optB88-vdW on rev-vdW-DF2 geometries gives an ordered monolayer of C6H6O (R-OH → RO* + ½ H2, R = phenyl) on bare TiN(100) surface (remark: not checked against measurements; a small difference, which magnifies errors) a reaction energy per additional molecule as coverage goes from 3.74 to 4.48 nm⁻² (negative if favourable) of -1.7 eV.
r2SCAN+rVV10 with HSE06 band edges predicts that the point defect Ti_Hf in CdI2-type hafnium disulphide (remark: less sure for a partly filled d or f shell; this method missed its lab check) has a charge-state transition level (-/0) referenced to the VBM of 1.54 eV and a charge-state transition level (-/0) under the CBM of 0.31 eV.
DD-r2SCAN gives a Hf_Si-Ge_Si pair in beta-silicon nitride in P63/m (total spin moment of 0 μB in the 0 charge state and 1 μB in the -1 charge state) (remark: one charge is never the lowest (negative U); the pair isn't bound at some charges; such values missed their lab check) an energy released on relaxing charge state 0 from the equilibrium geometry of charge state -1 to its own of 1.17 eV, an electron–phonon coupling strength (Huang–Rhys factor) in charge state 0, from the geometry of charge state -1 of 27, an accepting-mode phonon energy ħΩ for charge state 0, along the 0/-1 configuration coordinate of 38 meV, an energy released on relaxing charge state -1 from the equilibrium geometry of charge state 0 to its own of 0.94 eV, an electron–phonon coupling strength (Huang–Rhys factor) in charge state -1, from the geometry of charge state 0 of 23 and an accepting-mode phonon energy ħΩ for charge state -1, along the 0/-1 configuration coordinate of 35 meV.
harmonic transition-state theory on r2SCAN+rVV10//rev-vdW-DF2 predicts that the reaction Ru(acac)2(CO)* → Ru(acac)(CO)* + acac* on Ru(10-15) (acac: acetylacetonate) (remark: the same calculation in rev-vdW-DF2 missed its lab check on barriers; the barrier may be too low, as DFT didn't follow the whole path) has a log10 of the rate constant of the forward reaction in s⁻¹ at 200 °C of 8.2 and a log10 of the site-normalized backward rate constant in s⁻¹ at unit coverages, 300 °C of 1.0.
rev-vdW-DF2 predicts that atomic F on the Nb(110) surface (1.6 F atoms/nm², most stable site) has a maximum displacement of the host atoms of 0.10 Å and a strain energy in the host matrix of 0.06 eV.
r2SCAN+rVV10 predicts that the removal of one surface atom as SiF4(g) on reconstructed α-cristobalite SiO2(101) with NH2, after adsorbing 4.9 HF per nm² (surface unit cell of 1.63 nm²) (remark: not checked against measurements; an upper bound; the surface is metastable, as it has a lower form) has an energy of removal at the most favourable site found, using surface ligands where any are needed of 4.94 eV.
HSE06 on r2SCAN geometries predicts that an O atom (bonded to 3 In; 3.58 Å from the defect) at interstitial H (charge -1; as a hydroxyl; nearest metals In at 2.6 Å, In at 2.7 Å, In at 2.7 Å, In at 2.8 Å and In at 2.9 Å) in In2O3 in the amorphous state (remark: such values missed their lab check; a learned potential made the glass; it may ionize in a larger cell; metals trap two of the electrons, and in HSE06 such forms are almost never as stable as charge +1; includes a lasting rearrangement of the glass) has a ¹⁷O QCC (C_Q) of 5.64 MHz.
DFT-HSE06 gives a V_As centre in the near-interface region of Al2O3 on cation-terminated In0.5Ga0.5As(001) (4.9 Å beneath interface 1 in In0.5Ga0.5As, upper cation-terminated (001) In0.5Ga0.5As–Al2O3 interface) (remark: one site in one model; one charge is only metastable; the defect moves or rebonds away from this site; includes a wider rearrangement of the stack; this method missed its lab check) an ε(-2/-3) − E_VBM, In0.5Ga0.5As of 1.11 eV.
r2SCAN with half a core hole predicts that an O atom (neighbours Ga at 1.84 Å (which has 4 O), Ga at 1.85 Å (5 O), In at 2.24 Å (5 O)) in a-InGaO (In:Ga = 1:5) (defect-free, melt-quenched sample 3, broadened by 1 eV, energy scale aligned to the experimental peak of ZnO) (remark: such values missed their lab check; a learned potential made the glass) has an O K-edge absorption onset at a cross section of 0.25 Mb of 531.98 eV, an O K-edge XAS centroid (528–548 eV) of 538.97 eV, an O K-edge NEXAFS peak position (1st of 4) of 536.3 eV, an energy of the 2nd of 4 peaks in the O K-edge XANES of 538.1 eV, an energy of the 3rd of 4 absorption maxima at the oxygen K edge of 540.0 eV and a 4th peak energy in O K-XANES (of 4 peaks) of 545.4 eV.
DFT-r2SCAN gives a C_i-Ti_Si pair in 4H-silicon carbide (4H polytype, charge -1, Cs symmetry, local vibrational mode: the 3rd highest of 3, mostly of atoms other than the defect's C, in a phonon gap) (remark: its lab check passed, but had no case like this) an ω_harm of 672 cm^-1 and a vibrational frequency in the harmonic approximation with the defect's C labelled as ¹³C rather than ¹²C of 671 cm^-1.
DFT-r2SCAN gives a V_Si-Se_Si pair in diamond cubic silicon in Fd-3m (minimum-energy configuration at every charge state) a V_rel (q = -1, EF = VBM) of -13.7 Å³, a defect relaxation volume in charge state -1 at EF = E_CBM of -10.9 Å³, a lowest (most negative or least positive) strain derivative of the formation energy among defect orientations, (001) biaxial tension, charge state -1, Fermi level at the valence band maximum of 77 meV/%, a max. slope of formation energy vs. (001) biaxial tensile strain across orientational variants of the defect, q = -1, EF = VBM of 162 meV/%, a lowest slope of formation energy vs. tensile strain among defect orientations, uniaxial stress along [110], charge -1, Fermi level at the valence band maximum of 14 meV/% and a strain coefficient of the formation energy (tension positive) for uniaxial loading along [110] with free lateral relaxation, most positive over orientations, charge -1, Fermi level at EV of 137 meV/%.
LAK ΔSCF on r2SCAN geometries predicts that a Zn atom (neighbours O at 2.01, 2.01 and 2.04 Å; H at 1.68 Å; nearest metal Zn at 2.79 Å; 1.68 Å from the defect) at an O vacancy holding one H (charge +1; as H on metal; the missing O was bonded to 2 In and 2 Zn; nearest metals Zn at 1.9 Å, In at 2.1 Å, Zn at 2.6 Å, In at 3.0 Å and In at 3.6 Å) in a-InZnO (In:Zn = 1:1) (remark: not checked against measurements; a learned potential made the glass; without the cell's charged background, about 0.2 eV higher per unit of positive charge) has a Zn 2p core-level shift (CLS) from the mean Zn binding energy in the pristine film of 0.19 eV.
HSE06 on r2SCAN geometries predicts that an In atom (bonded to 6 O; 3.93 Å from the defect) at an O vacancy (charge +2; the missing O was bonded to 4 Zn; nearest metals Zn at 2.0 Å, Zn at 2.4 Å, Zn at 2.8 Å, Zn at 2.8 Å and Zn at 3.1 Å) in a-InZnO (In:Zn = 1:2) (remark: such values missed their lab check, which had only other elements; a learned potential made the glass; includes a lasting rearrangement of the glass) has a ¹¹⁵In C_Q of -111 MHz.
DFT-r2SCAN gives the point defect In_Si in cobalt disilicide in Fm-3m (remark: not checked against measurements; may not be converged with the cell's size) a dissolution energy of In with elemental bulk In and Si as reference states of 2.15 eV.
DFT-r2SCAN predicts that the point defect Cu_Zr in m-zirconium oxide (charge state -1) (remark: such values missed their lab check; the ground state's spin is unsure) has an initial-state ΔBE(O 1s) vs. defect-free crystal (single atom at r = 1.8 Å from defect center) of 0.33 eV, an O 1s EB(defective) − EB(pristine), initial state only, single atom, 3rd highest value of 3 kinds of site at 1.9 Å from the defect centre of 0.32 eV, an initial-state O 1s core-level binding energy shift relative to the pristine crystal for an atom 1.9 Å from the defect center (2nd highest value among 3 inequivalent site types at that distance) of 0.39 eV, an initial-state ΔEB(O 1s), defective minus perfect crystal, for a single atom 1.9 Å from the defect centre (highest signed value of 3 site types there) of 0.57 eV, an initial-state ΔBE(O 1s) vs. defect-free crystal (single atom at r = 2.9 Å from defect center) of -0.70 eV and an initial-state O 1s core-level binding-energy shift relative to the perfect crystal (single atom 3.0 Å from the defect center, lower value of the 2 inequivalent sites at that distance) of -0.63 eV.
DFT-r2SCAN predicts that P trapped at a vacancy of Au in purple gold in Fm-3m (P adjacent to 8 Al) has a partial charge on phosphorus from Bader analysis of -2.44 e and a V_Bader(P) of 31.5 Å³.
DFT-r2SCAN predicts that an O atom (bonded to 3 In; 2.37 Å from the defect) at an O vacancy (charge +2; the missing O was bonded to 4 In; nearest metals In at 2.0 Å, In at 2.2 Å, In at 2.3 Å, In at 2.3 Å and Ga at 3.4 Å) in amorphous In-Ga-Zn oxide (In:Ga:Zn = 10:1:1) (remark: such values missed their lab check; a learned potential made the glass) has a ¹⁷O QCC (C_Q) of 2.64 MHz and an asymmetry ηQ of the quadrupole coupling tensor of 0.82.
HSE06 on r2SCAN+rVV10 geometries predicts that an unsupported 6-cation-layer HfO2 (100) slab cleaved from the centrosymmetric orthorhombic Pbcn phase (Miller indices referred to a 4.9 × 5.7 × 5.2 Å cell, NH substituted for O, 1 per 30 Å² surface cell on each side) (remark: not checked against measurements; it may have no barrier to the lower form; only metastable) has an E_surf (mean of both faces, relative to the crystal and free NH3 and H2O at 0 K) of 2.64 J/m^2, an energy measured from bulk monoclinic (P21/c) and reservoirs of free NH3 and H2O at 0 K of 880.5 meV per cation and an energy per O-to-NH exchange on the clean film by reaction with NH3 and loss of H2O (products minus reactants) of 1.292 eV.
DFT-r2SCAN predicts that the point defect Pd_Y in YAl3N4 in Cm (atomically ordered alloy) (remark: this charge state isn't settled) has a distance between Pd and its nearest neighbor N in the +1 charge state of 1.99 Å, a Pd displacement from the ideal lattice site, charge state +1 of 0.11 Å, a distance between Pd and its nearest neighbor N in the 0 charge state of 2.06 Å and a Pd displacement from the ideal lattice site, charge state 0 of 0.07 Å.
r2SCAN+rVV10 predicts that the removal of one surface atom as Zr(g) on bare ZrN(100) (0.84 nm² cell) (remark: not checked against measurements; an upper bound) has an energy of removal at the most favourable site found, using surface ligands where any are needed of 8.88 eV.
HSEsol predicts that an Al_Si-Al_Si pair in sinoite (disilicon dinitride oxide) (minimum-energy configuration at every charge state) (remark: not checked against measurements) has a charge-state transition level (-/0) referenced to the VBM of 0.67 eV, a shift per unit pressure of the (0/-1) defect level measured from the valence band edge, ET − EV of 12 meV/GPa and a pressure derivative of the (0/-1) level depth below the conduction-band minimum of 47 meV/GPa.
ωB97M-V//ωB97X-D3(BJ) predicts that the gas-phase dissociation GaMe3(py)⁺ → GaMe2(py) + CH3⁺ (py: pyridine) (remark: not checked against measurements) has a ΔE_diss(0 K) of 5.40 eV.
DFT-r2SCAN predicts that an In atom (bonded to 5 O at 2.09 to 2.19 Å) in amorphous In-Ga-Zn oxide (In:Ga:Zn = 1:2:1) (defect-free, quenched sample 8) (remark: such values missed their lab check, which had only other elements; a learned potential made the glass) has a ¹¹⁵In C_Q of 248 MHz and an asymmetry ηQ of the quadrupole coupling tensor of 0.78.
rev-vdW-DF2 gives a 6-layer WSe2 film with stacking AbA BcB CaC BcB AbA BcB, lettered from the bottom (site order: bottom to top, uppercase = anion) (remark: not checked against measurements) a VB edge position relative to E_vac on the upper side of -5.062 eV and a CB edge position vs. top vacuum level of -4.037 eV.
rev-vdW-DF2 predicts that HCl on hydrogen-covered, Al-terminated θ-CuAl2(001) (H coverage 19.2 nm⁻²) (1.46 nm² surface supercell) has an adsorbate net charge from Bader charge analysis of -0.03 e, a work function shift upon adsorption of 0.25 eV and a highest harmonic vibrational frequency of the adsorbate of 2681 cm^-1.
LAK ΔSCF on r2SCAN geometries gives an O atom (neighbours Ga at 1.86 Å (which has 4 O), Zn at 1.88 Å (4 O), In at 2.10 Å (6 O)) in amorphous phase of In-Ga-Zn-O with 2:3:1 cation stoichiometry (quenched sample no. 8, free of defects) (remark: not checked against measurements; a learned potential made the glass) an O 1s core-level shift (CLS) from the mean O binding energy in the pristine film of -0.30 eV.
B3LYP-D4/C-PCM gives the second activated complex formed as H3PO4 splits the hafnium–oxygen bond of Hf(OH)3-OHf(OH)3 (a cluster mimicking HfO2) in aqueous solution (4 further explicit waters, etchant at 1 mol/L, a path on which the metal first binds the new group; at this point: H transfer) a length of the Hf–O bond to the leaving group of 2.362 Å and a magnitude of the imaginary frequency ν‡ of 622 cm^-1.
HSE06-D3//r2SCAN+rVV10 gives Hf(NMe2)4 adsorbed on GaAs(110), with one OH on each top Ga and one H on each top As (coverage 0.74 per nm², reacted: HfC8H26N4 (with H2 from the surface, on O)) (remark: not checked against measurements; the surface is metastable, as it has a lower form; other products may be lower) a reaction energy for chemisorption from the gas, with reaction at the surface (negative = exothermic) of -4.12 eV.
r2SCAN+rVV10 gives a neutral N atom on Si's site in clean Si(001)-2×1 at an in-plane strain of −3.0% (surface cell area 2.22 nm²) an average N–host bond length, ninth atomic layer of 1.83 Å.
LC-ωPBE-D3(BJ)/SMD//B3LYP-D4 with no outer waters gives the aqueous equilibrium [Ni(C2H4NO2)2(H2O)2] + C2H4NO2⁻ ⇌ [Ni(C2H4NO2)3]⁻ + 2 H2O (ligand, in any protonation state: glycinate) (remark: the same calculation in ωB97M-V/SMD missed its lab check; the method's mean absolute error on like measurements is 10.4 log units) a log₁₀ K_bind (25 °C) of 11.0.
TASK on r2SCAN+rVV10 geometries predicts that the TiN/o-HfO2/TiN stack in short circuit ((001)-oriented Pca2_1 film, Ti-terminated (111) electrodes) (8 cation planes thick, rock-salt TiN strained to fit the film, abrupt single-domain model, polarization counted from cubic fluorite, with 1/2 O added for each outermost cation at its top interface, polarized toward the top interface) (remark: the same calculation in HSE06 missed its lab check) has an electron injection barrier at the electrode from which the polarization points away of 1.45 eV, a conduction-band offset from the electrode Fermi level (P toward the interface) of 1.14 eV, a hole barrier height for polarization directed away from the interface of 4.38 eV and a depth of the valence-band maximum below the electrode Fermi level (P toward the interface) of 4.69 eV.
HSE06 (partly with r2SCAN force constants) + T-matrix and Boltzmann transport gives Mn on Zn's site in wurtzite ZnO in P63mc (neutral, 5 unpaired electrons, 1e20 defects/cm³, averaged over directions) (remark: the same calculation in r2SCAN missed its lab check; leaves out scattering by the defect's spin or reorientation) a relative decrease in lattice thermal conductivity κL at 300 K of 2.9 % and a 300 K thermal resistivity rise due to defects of 0.54 m K/kW.